DFT results

DFT-r2SCAN gives Cu3Au-type Ni3Pt (111) (thickness t = 8.4 Å) a workfunction of 4.8 eV.
DFT-r2SCAN gives Ni2O4Zn (I4_1/a, no. 88) an electronic density of states near the Fermi level (within about 0.4 eV) of 0.436 states/eV per atom, a spin polarisation in the vicinity of the Fermi level of 99.97 % and a maximum spin magnetic moment on a single atom of 0.946 μB.
DFT-PBE gives a neutral In vacancy (site 2 of 3) in In3GaO6 (R3) (40-atom cell) a net spin magnetic moment per cell of 2.998 μB and a maximum spin magnetic moment on a single atom of 0.416 μB.
WC predicts that HgY (Pm-3m, no. 221) has an electronic density of states near the Fermi level (within about 0.2 eV) of 1.111 states/eV per atom and an average v_F of 3.274 10⁵ m/s.
DFT-PBEsol predicts that CdCsLaN2 (100) (Cmc2_1, no. 36) (thickness t = 7.4 Å) has a specific surface energy of 0.7 J/m2.
PET-MAD-S 1.6 (machine-learned potential) predicts that ordered W0.75Mo0.25 (010) (Cmmm, no. 65) (thickness t = 8.9 Å) has a specific surface energy of 3.4 J/m2.
PBE+D3(BJ) gives a 2D sheet of O2PbSn (P4/nmm, no. 129) (1L nanosheet) a cleaving energy of 0.5 J/m2.
DFT-r2SCAN predicts that Pt substituting for Pd (11-fold site) in Pd5CdSe (P4/mmm) (20% Pt) has an electronic density of states near the Fermi level (within about 0.4 eV) of 0.329 states/eV per atom.
SevenNet-0 (machine-learned potential) predicts that B1 OZn has an enthalpy of formation of -1.3 eV/atom. As measured, OZn (P63mc) has a formation enthalpy of -348 kJ/mol (298 K).
DFT-PBE gives the (0001) surface of Ni2In3 (P-3m1) (10.7 Å film) an electronic density of states near the Fermi level (within about 0.2 eV) of 0.524 states/eV per atom.
vdW-DF2 gives a H dopant on an O site (site 4 of 4) in LaNb2O8Y (C2, no. 5) (substitution level 1/16) a net spin magnetic moment per cell of 1 μB and a maximum spin magnetic moment on a single atom of 0.636 μB.
DFT-PBEsol predicts that a neutral Si vacancy in PtPdSi (I-4m2) (24-atom cell) has an electronic density of states near the Fermi level (within about 0.4 eV) of 0.276 states/eV per atom.
DFT-PBEsol predicts that a slab model of the (110) surface of Al (around 10 angstroms thick, outermost aluminum swapped out for copper) has an electronic density of states near the Fermi level (within about 0.2 eV) of 0.327 states/eV per atom.
DFT-PBE gives a slab model of the (0001) surface of Ni (around 8 angstroms thick, outermost nickel swapped out for copper) an electronic density of states near the Fermi level (within about 0.2 eV) of 1.147 states/eV per atom, a spin polarisation in the vicinity of the Fermi level of -65.27 % and a maximum spin magnetic moment on a single atom of 0.507 μB.
GFN1-xTB (tight binding) predicts that In6SbAs4P (Cm) has a transverse sound velocity v_t of the polycrystalline aggregate of 1.585 km s⁻¹ and a Debye temperature derived from elastic moduli of 173.6 K.
DFT-r2SCAN gives AgTe2Y (100) (P-42_1m, no. 113) (thickness t = 6.9 Å) a conduction band minimum below the vacuum level of 3.9 eV.